Computed values

According to GW (G0W0@HSE06), tetragonal Ag2HgZnF4 (I-42m) has a theoretical E_gap of 3.77 eV.